Q: What does DD-RSH-CAM give for interstitial Na (Na_i) in ScAl7N8 in Cm, no. 8 (ordered alloy) (remark: this charge state isn't settled)?
A: The nearest-neighbour distance dNN of Na (neighbour: N), charge -1 is 2.15 Å and the nearest-neighbour distance dNN of Na (neighbour: N), charge -2 is 2.13 Å.